DFT results

According to HSE03, Cd2HgSeTe2 (I-4m2) has a calculated energy gap of 0.63 eV.
According to rVV10, Ga$_{2}$NP (P$\bar{3}$m1, trigonal) (at 3 gigapascals) has a calculated energy gap of 0.00 eV.